First-principles data

HSE06 predicts that Au2AsPSe8 (C2) has a theoretical smallest valence-to-conduction band gap at the same k-point of 1.375 eV.